adsorbate-free Ir(111), adsorbed product of the step SiHMe3 → SiMe3* + H*, adsorbed at an areal density of 0.98/nm²
functional: r2SCAN on r2SCAN+rVV10 geometries
remark: the product may have lower forms
work function after adsorption: 5.10 eV

adsorbate-free Ru(0001), reacted GeH4 (split into GeH (on Ru) and 3 × H (on Ru)), adsorbed at an areal density of 0.99/nm²
functional: r2SCAN on r2SCAN+rVV10 geometries
remark: other products may be lower
work function after adsorption: 4.84 eV

adsorbate-free Mo(110), adsorbed product of the step NMe2* → MeN=CH2* + H* (earlier: NMe2 is adsorbed alone), adsorbed at an areal density of 0.89/nm²
functional: r2SCAN on r2SCAN+rVV10 geometries
remark: the product may have lower forms
work function after adsorption: 4.10 eV

pristine RuAl (110) facet, intact adsorbed ZrCl4, adsorbed at an areal density of 1.00/nm²
functional: r2SCAN on r2SCAN+rVV10 geometries
work function after adsorption: 4.92 eV